DFT results

r²SCAN+U run on Rb2KUO4 (space group C2/m) finished: avg. Bader charge (Rb) = 0.82 e, avg. Bader charge (K) = 0.82 e, avg. Bader charge (U) = 2.72 e, avg. Bader charge (O) = -1.29 e